Computed values

| Formula | Symmetry | System | Functional | Calculated band gap once filled with H [eV] |
|---|---|---|---|---|
| cubic GaY₃C | Pm-3m, cubic | element: H | r²SCAN+rVV10 | 0.00 |
| monoclinic Mo₂SbS₂ | P2₁/m, monoclinic | element: H | r2SCAN | 0.34 |